- CuVF6 [I4/mmm]: DFT (r2SCAN) mean Bader charge (Cu) 1.52 e, mean Bader charge (V) 2.44 e, mean Bader charge (F) -0.66 e
- Ta5VIr2 [No. 115]: DFT (r2SCAN) mean Bader basin volume (Ta) 14.8 Å³, mean Bader basin volume (V) 11.0 Å³, mean Bader basin volume (Ir) 23.2 Å³
- Th2N2Se [No. 194]: r²SCAN shifted to the HSE06 gap refractive index at 589 nm (across c) 2.77, refractive index at 589 nm (along c) 2.82
- K3AlBi2 [No. 72]: DFT (r2SCAN) r2SCAN gap without the coupling 0.69 eV
- Ta6NiRh5 [No. 71]: DFT (r2SCAN) colour CIELAB (L*) 81, colour CIELAB (a*) -4, colour CIELAB (b*) 2, colour CIELAB (C*) 4
- Ca2Au3Al4Ge [P-4m2]: DFT (r2SCAN) mean Bader charge (Ca) 1.43 e, mean Bader charge (Au) -2.65 e, mean Bader charge (Al) 1.60 e, mean Bader charge (Ge) -1.30 e
- CaAg2InS4 [I-42m]: DFT (r2SCAN) daylight through a 10 nm film 81 %, width of hyperbolic range 0.84 eV, mean interband ε2 from 800 to 2500 nm 0.48
- C15H10Cl4N2O5 [No. 2]: r²SCAN+rVV10 mean Bader charge (C) 0.41 e, mean Bader charge (H) 0.36 e, mean Bader charge (O) -1.24 e, mean Bader charge (N) -1.37 e, mean Bader charge (Cl) -0.19 e